We ran PBEsol+D3 on Sn3GeSi2N8 (Pm) and found that its electron band mass is 0.24 mₑ.